Simulation summary

Compound & Space group & Case & Method & Remark & Result \\
\hline
hexagonal SnCdTi$_4$C$_2$ & P-6m2, hexagonal & (0001) plane strained biaxially by +2.4%, remaining dimensions unchanged & PET-OMAD-S (machine-learned potential) & - & strain-induced change in total energy 15.63 meV/atom; average of the two in-plane principal stresses (tension taken as positive) 6.829 GPa \\
monoclinic KHAs$_2$O$_6$ & P2$_1$/c, monoclinic & +1.2% (100) biaxial strain & DFT-PBE & - & strain-induced change in total energy 0.776 meV/atom; average of the two in-plane principal stresses (tension taken as positive) 0.890 GPa \\
Zr2NbV2Re & C2/m & -3% biaxial strain in the (010) plane & PET-MAD-S 1.6 (machine-learned potential) & - & strain-induced change in total energy 27.65 meV/atom; average of the two in-plane principal stresses (tension taken as positive) -8.732 GPa \\
monoclinic Ga$_5$InP$_6$ & Cm, monoclinic & -1.5% (001) biaxial strain & PET-OMat-S+D3(BJ) (machine-learned potential) & - & strain-induced change in total energy 3.928 meV/atom; average of the two in-plane principal stresses (tension taken as positive) -2.022 GPa \\
cubic GaAl$_3$As$_4$ & P-43m, cubic & -2.25% (111) biaxial strain & MACE-MPA-0 (machine-learned potential) & - & strain-induced change in total energy 12.31 meV/atom; average of the two in-plane principal stresses (tension taken as positive) -3.812 GPa \\
alpha-GaN & - & uniaxially strained by +2.4% along [1-100] & PET-OMAD-S (machine-learned potential) & - & strain-induced change in total energy 5.376 meV/atom; uniaxial stress (tension positive) 6.384 GPa \\
cubic ReSTe & F-43m, cubic & (001) plane strained biaxially by +1.5%, remaining dimensions unchanged & SevenNet-0 (machine-learned potential) & - & strain-induced change in total energy 3.132 meV/atom; average of the two in-plane principal stresses (tension taken as positive) 1.438 GPa \\
orthorhombic AlGa$_3$Sb$_2$As$_2$ & Pmm2, orthorhombic & +3% (100) biaxial strain & PET-OMat-S (machine-learned potential) & - & strain-induced change in total energy 15.71 meV/atom; average of the two in-plane principal stresses (tension taken as positive) 3.023 GPa \\
trigonal Ga$_8$Se$_5$S$_3$ & P3m1, trigonal & -0.5% (0001) biaxial strain & r2SCAN+D3(BJ) & - & strain-induced change in total energy 0.489 meV/atom; average of the two in-plane principal stresses (tension taken as positive) -0.679 GPa \\
hexagonal Re$_2$Hf & P6$_3$/mmc, hexagonal & +0.75% (0001) biaxial strain & SevenNet-l3i5 (machine-learned potential) & - & strain-induced change in total energy 0.754 meV/atom; average of the two in-plane principal stresses (tension taken as positive) 0.906 GPa \\
monoclinic Sn$_3$GeSi$_2$N$_8$ & C2, monoclinic & uniaxial [010] strain of +1.6%, laterally clamped & PET-OMAD-S (machine-learned potential) & - & strain-induced change in total energy 2.276 meV/atom; uniaxial stress (tension positive) 3.687 GPa \\
trigonal MoVN$_2$ & P3m1, trigonal & -0.5% (0001) biaxial strain & MACE-MPA-0 (machine-learned potential) & - & strain-induced change in total energy 0.953 meV/atom; average of the two in-plane principal stresses (tension taken as positive) -3.240 GPa \\
triclinic ZrCaC$_4$ & P-1, triclinic & +3.6% (001) biaxial strain & DFT (LDA) & doubtful: it includes the strain energy of another functional's geometry & strain-induced change in total energy 20.44 meV/atom \\
Al4P3As & Pm & -0.75% biaxial strain in the (100) plane & PET-OMAD-S+D3(BJ) (machine-learned potential) & - & strain-induced change in total energy 1.118 meV/atom; average of the two in-plane principal stresses (tension taken as positive) -1.168 GPa \\
rhombohedral GaAlSc$_2$O$_6$ & R3, rhombohedral & +1.2% (0001) biaxial strain & DFT-PBEsol & - & strain-induced change in total energy 3.627 meV/atom; average of the two in-plane principal stresses (tension taken as positive) 5.068 GPa \\
orthorhombic HfO$_2$ & Pca2$_1$, orthorhombic & (001) plane strained biaxially by +3%, remaining dimensions unchanged & DFT-PBEsol & - & strain-induced change in total energy 29.55 meV/atom; average of the two in-plane principal stresses (tension taken as positive) 13.20 GPa \\